First-principles data

Crystal & Symmetry & System & Method & Remark & net magnetic moment μ [μB/atom] \\
\hline
Fe$_{3}$Pd$_{4}$Co & I4/mmm, no. 139 & - & HSE06 & - & 1.66 \\
MnCr$_{2}$TaO$_{8}$ & Cmmm, no. 65 & - & r2SCAN+rVV10 & not the ground state & 0.67 \\
TaMn2Fe2Cd & C2 & - & vdW-DF-cx & - & 0.77 \\
Fe$_{4}$NiAl$_{5}$ & P4/mmm, no. 123 & (110) face, 4.0 Å film & HSE06 & - & 1.12 \\
NiPtPd4Tl2 & Cmmm & - & r2SCAN & - & 0.15 \\
MnNi2 & I41/amd & (101) surface, 10.4 Å film & PBEsol & - & 1.46 \\
BiMnSe$_{3}$ & P2$_{1}$/m, no. 11 & (100) face, 12.0 Å film & PBEsol & - & 0.69 \\
SmRh$_{2}$B$_{2}$C & I4/mmm, no. 139 & - & HSE06 & - & 0.85 \\
Ni$_{5}$Cu$_{4}$ & I4/mmm, no. 139 & (001) face, 3.5 Å film & HSE06 & doubtful: the cells may be in different spin or electronic states, so their differences needn't come from the stated change & 0.46 \\
Co$_{8}$Mn$_{3}$AlGa$_{4}$ & Pm$\bar{3}$m, no. 221 & - & HSEsol & - & 1.26 \\
VSiO$_{3}$ & - & slab model of the (001) surface, about 10 Å thick (on the ordered crystal's own axes) & r2SCAN & not the ground state & 0.50 \\
Hf5MnFe4 & P4/mmm & (110) surface, 8.8 Å film & PBEsol & - & 0.35 \\